Crystal & Case & Method & Nearest-neighbour Ba–O distance, charge state -1 [angstrom] & off-centre displacement of the Ba atom at charge -1 [angstrom] & Nearest-neighbour Ba–O distance, charge state -2 [angstrom] & off-centre displacement of the Ba atom at charge -2 [angstrom] \\
\hline
zircon-type ZrSiO$_{4}$ & Ba at the Zr position (Ba$_\text{Zr}$) & r2SCAN & 2.34 & 0.03 & 2.39 & 0.00 \\